Calculated properties

orthorhombic GaInScN<sub>3</sub> (Imm2, orthorhombic) | PBE | cell volume per atom 11.5 Å³ per atom
Zn<sub>2</sub>PI, two-dimensional structure | PBE+D3 | calculated VBM–CBM gap 1.13 eV
InS, two-dimensional structure, bilayer, parallel stacking, S over In | HSE06@PBE | ionization potential (IP) 6.56 eV
WSSe, two-dimensional structure | LDA+SOC (remark: doubtful) | CBM depth below vacuum 4.35 eV
InSe, two-dimensional structure, bilayer, 180° twist, Se on top of In | PBE+D3(BJ) | binding energy per unit area between the two layers 0.288 J/m²
orthorhombic GaPO<sub>4</sub> (C222<sub>1</sub>, orthorhombic) | LDA (remark: doubtful) | hole conductivity effective mass (directional harmonic mean) 3.284 m₀
orthorhombic PtNi<sub>2</sub>Si (Pmm2, orthorhombic) | PBE | calculated VBM–CBM gap 0.00 eV
ZrSSe, two-dimensional structure | r2SCAN | calculated VBM–CBM gap 0.92 eV